Simulation summary

formula  case  functional  remark  result
fluorinated (110)-oriented rutile SnO$_{2}$ with a surface fluorine concentration of 9.3 atoms nm⁻²  ligand transfer F* + AlCl(CH3)2 → CH3* + AlFCl(CH3), which hands CH3 to a top Sn atom (originally bonded to 5 O and 1 F), 1.29 nm² surface cell  HSE06-D3(BJ)//r2SCAN+rVV10  r2SCAN+rVV10 missed its lab check on barriers; a barrierless path may exist; a higher saddle may lie on the way; a lower path may exist; much of the barrier may be the way back from a partly reacted state; other bonds change too; sensitive to the slab's thickness; the path was followed in a higher electronic state  relative energy of the transition state, with the separated reactants as zero -0.02 eV; reverse activation energy from the adsorbed products 1.96 eV
amorphous Si$_{3}$N$_{4}$, surface groups: 4.3 NH$_{2}$/nm² + 4.3 NH/nm²  reaction MoO2Br2 → MoO2Br2* (in which the surface's Si-N bond parts) at a full inhibitor layer of acetic acid (bound by AcOH + NH2* → C2H3O2* + NH3; 4.3 per nm²), 1.16 nm² supercell  HSE06-D3(BJ)//r2SCAN+rVV10  not checked against measurements; its edge-sharing tetrahedra may be unusually reactive; one patch of a glass that a learned potential made; the slab has a lower form  transition-state level, with the zero of energy at the separated reactants -0.20 eV; surface reaction barrier starting from the adsorbed state 0.94 eV; change in transition-state energy due to the inhibitor (inhibited − uninhibited, most favorable site on each) 0.23 eV; reaction energy from the separated reactants to the adsorbed products -1.14 eV
Si(100)-(2×1), with one H on each dimer atom  reaction Si-H* + MoCl5 → Si-MoCl4* + HCl at a full inhibitor layer of butylphosphonic acid (bound by BuPO3H2 + H* → PC4H10O3* + H2; 5.1 per nm²), 1.18 nm² cell  r2SCAN+rVV10  not checked against measurements; a surface atom is drawn up, over an unknown barrier; from a constrained structure, not a true saddle; its electronic state is in doubt; other bonds change too  transition-state level, with the zero of energy at the separated reactants 3.41 eV; surface reaction barrier starting from the adsorbed state 4.05 eV; change in transition-state energy due to the inhibitor (inhibited − uninhibited, most favorable site on each) 3.39 eV
amorphous SiO$_{2}$ with 4.1×10¹⁴ OH/cm²  reaction Ru(C6H6)(chd) → Ru(C6H6)* + chd (Ru(C6H6)(chd) = (benzene)(1,3-cyclohexadiene)ruthenium) at a full inhibitor layer of bis(dimethylamino)dimethylsilane (bound by SiMe2(NMe2)2 + H* → SiC4H12N* + C2H7N; 2.1 per nm²), less one molecule per cell,, 1.45 nm² supercell  HSE06-D3(BJ)//r2SCAN+rVV10  not checked against measurements; from a constrained structure, not a true saddle; one patch of a glass that a learned potential made; the constraint may raise the top; the reference layer relaxed to a lower form; the slab has a lower form; the true top may be higher  transition-state level, with the zero of energy at the separated reactants 2.86 eV; surface reaction barrier starting from the adsorbed state 3.77 eV; change in transition-state energy due to the inhibitor (inhibited − uninhibited, most favorable site on each) 2.15 eV
Mo (110), bare  reaction [C6H17N2Si]* + Mo(C6H6)2 → [C6H17N2Si]Mo(C6H6)* + C6H6 at a full inhibitor layer of bis(dimethylamino)dimethylsilane (bound by SiMe2(NMe2)2 → SiC6H17N2* + ½ H2; 2.0 per nm²), 1.54 nm² supercell  optB88-vdW//r2SCAN+rVV10  not checked against measurements; a spectator ligand has slipped on or left its metal; a structure isn't fully relaxed; from a constrained structure, not a true saddle  transition-state level, with the zero of energy at the separated reactants 1.75 eV
bare Ru(0001)  reaction SiH3(NiPr2) → SiH3* + NiPr2* (SiH3(NiPr2) = (diisopropylamino)silane), 1.01 nm² cell  rev-vdW-DF2//r2SCAN+rVV10  r2SCAN+rVV10 missed its lab check on barriers  transition-state level, with the zero of energy at the separated reactants -2.39 eV
amorphous Al$_{2}$O$_{3}$ with 7.2×10¹⁴ OH/cm²  reaction O-[C3H9Si]* + GaMe3 → O-GaMe2* + [C3H9Si]Me (GaMe3 = trimethylgallium) at a full inhibitor layer of (dimethylamino)trimethylsilane (bound by SiMe3(NMe2) + H* → SiC3H9* + C2H7N; 2.7 per nm²), 1.11 nm² supercell  HSE06-D3(BJ)//r2SCAN+rVV10  not checked against measurements; one patch of a glass that a learned potential made; the slab has a lower form  transition-state level, with the zero of energy at the separated reactants 1.26 eV; surface reaction barrier starting from the adsorbed state 1.93 eV; reaction energy from the separated reactants to the adsorbed products -0.18 eV; reaction energy between isolated reactants and isolated products 0.44 eV
W (110), bare  reaction Ru(EtCp)2 → Ru(EtCp)* + EtCp* (Ru(EtCp)2 = bis(ethylcyclopentadienyl)ruthenium) at a full inhibitor layer of butylphosphonic acid (bound by BuPO3H2 → PC4H10O3* + ½ H2; 5.4 per nm²), less one molecule per cell,, 1.48 nm² supercell  r2SCAN+rVV10  not checked against measurements; from a constrained structure, not a true saddle; the inhibitors move aside, over an unknown barrier; the reference layer relaxed to a lower form  transition-state level, with the zero of energy at the separated reactants 8.99 eV; surface reaction barrier starting from the adsorbed state 9.56 eV; change in transition-state energy due to the inhibitor (inhibited − uninhibited, most favorable site on each) 12.41 eV
glassy Ta$_{2}$O$_{5}$  reaction Ta-O + HF → Ta-F + H-O of one molecule with one Ta-O bond, for one representative 2.07 Å Ta–O bond, attacked Ta coordinated by 6 O, leaving O by 3 Ta, at 106° and 106° to the breaking bond  rev-vdW-DF2 on r2SCAN+rVV10 geometries  barely checked against measurements; a learned potential made the glass; other bonds change too; probably about 0.2 eV too low, to judge by coupled cluster on molecules; the search is unsure in glasses with a metal; the attacked bond doesn't fully break; a higher saddle may lie on the way  E$_{TS}$ (vs. free gas + empty glass) 1.49 eV; activation energy E$_{a}$ from the lowest-energy pre-reaction state at the bond 1.59 eV
amorphous SiCN:H dielectric whose H atomic fraction is 39% (represented by Si$_{36}$N$_{22}$C$_{28}$H$_{54}$)  reaction Si-CH3 + H2 → Si-H + CH4 of one molecule with one Si-CH3 bond, scission of a representative 1.87 Å bond, with 2 N and 2 C around the attacked silicon and 3 H and 1 Si around the leaving carbon, whose other bonds lie 107°, 111° and 115° from it  r2SCAN on r2SCAN+rVV10 geometries  barely checked against measurements; the glass is a bond-switching model; other bonds change too; probably about 0.2 eV too low, to judge by coupled cluster on molecules  E$_{TS}$ (vs. free gas + empty glass) 2.90 eV; activation energy E$_{a}$ from the lowest-energy pre-reaction state at the bond 2.90 eV
amorphous HfO$_{2}$ with 6.7×10¹⁴ OH/cm²  reaction O-H* + HfCp(NMe2)3 → O-Hf(C5H5)(NMe2)2* + HNMe2 (HfCp(NMe2)3 = (cyclopentadienyl)tris(dimethylamido)hafnium) at a full inhibitor layer of butylphosphonic acid (bound by BuPO3H2 + OH* → PC4H10O3* + H2O; 3.3 per nm²), less one molecule per cell,, 1.19 nm² supercell  optB88-vdW//r2SCAN+rVV10  not checked against measurements; from a constrained structure, not a true saddle; one patch of a glass that a learned potential made  transition-state level, with the zero of energy at the separated reactants -1.23 eV; surface reaction barrier starting from the adsorbed state 0.27 eV; change in transition-state energy due to the inhibitor (inhibited − uninhibited, most favorable site on each) 0.51 eV
wurtzite-structure (B4) CoO(0001) with 5.7 bridging OH per nm², standing in for the native oxide of cobalt  reaction [C6H6N]* + Ru(EtCp)2 → EtCp* + [C6H6N]Ru(EtCp) (Ru(EtCp)2 = bis(ethylcyclopentadienyl)ruthenium) at a full inhibitor layer of aniline (bound by aniline + OH* → C6H6N* + H2O; 3.6 per nm²), less one molecule per cell,, 1.40 nm² supercell  r2SCAN+rVV10  not checked against measurements; from a constrained structure, not a true saddle  transition-state level, with the zero of energy at the separated reactants 2.14 eV; surface reaction barrier starting from the adsorbed state 3.23 eV
bare TiN(100)  reaction RuO4 → RuO3* + O* at a full inhibitor layer of acetylacetone (enol) (bound by Hacac → C5H7O2* + ½ H2; 3.4 per nm²), 1.78 nm² cell  optB88-vdW//r2SCAN+rVV10  not checked against measurements; from a constrained structure, not a true saddle; the top may be a constrained point on the way into the layer  transition-state level, with the zero of energy at the separated reactants -0.53 eV; change in transition-state energy due to the inhibitor (inhibited − uninhibited, most favorable site on each) 5.54 eV
amorphous organosilicate dielectric (SiCOH) averaging 0.33 methyl groups per silicon atom (simulated as Si$_{30}$C$_{10}$O$_{55}$H$_{30}$)  reaction Si-CH3 + HCl → Si-Cl + CH4 of one molecule with one Si-CH3 bond, scission of a representative 1.83 Å bond, with 3 O and 1 C around the attacked silicon and 3 H and 1 Si around the leaving carbon, whose other bonds lie 110°, 110° and 112° from it  r2SCAN+rVV10  barely checked against measurements; the glass is a bond-switching model; probably about 0.2 eV too low, to judge by coupled cluster on molecules  E$_{TS}$ (vs. free gas + empty glass) 1.72 eV; activation energy E$_{a}$ from the lowest-energy pre-reaction state at the bond 1.84 eV
hydroxylated bixbyite In$_{2}$O$_{3}$(111) (3.4 bridging OH nm⁻²)  reaction O-H* + MoO2Cl2 → O-MoO2Cl* + HCl (first ligand exchange), 1.78 nm² surface cell  HSE06-D3(BJ)//r2SCAN+rVV10  r2SCAN+rVV10 missed its lab check on barriers  ΔE‡ measured from the infinitely separated reactants -1.43 eV; reverse activation energy from the adsorbed products 0.21 eV
native copper oxide modeled as Cu$_{2}$O(100) with 5.6 bridging OH nm⁻²  reaction O-H* + HfCl4 → O-HfCl3* + HCl at a full inhibitor layer of (dimethylamino)trimethylsilane (bound by SiMe3(NMe2) + H* → SiC3H9* + C2H7N; 2.8 per nm²), 1.43 nm² supercell  HSE06-D3(BJ)//r2SCAN+rVV10  not checked against measurements; from a constrained structure, not a true saddle; the products lie above the transition state  transition-state level, with the zero of energy at the separated reactants 0.79 eV; change in transition-state energy due to the inhibitor (inhibited − uninhibited, most favorable site on each) 1.71 eV